At the GGA-PBEsol level, ordered Ga0.6Al0.4P0.2As0.8 in R3m, #160 shows a C13 of 36.41 GPa, a C33 of 147.9 GPa, a C44 of 37.84 GPa, an isotropic Poisson ratio (VRH) of 0.255 and a Vickers hardness H_V from an empirical formula of 6.512 GPa.
At the GGA-PBEsol level, Sc2GaAlN4 in P4/mmm shows a C13 of 133.3 GPa, a C33 of 381.6 GPa, a C44 of 175.8 GPa, an isotropic Poisson ratio (VRH) of 0.207, a polycrystalline longitudinal elastic wave velocity v_l of 9.372 km s⁻¹ and a transverse wave speed c_T in a polycrystalline solid of 5.697 km s⁻¹.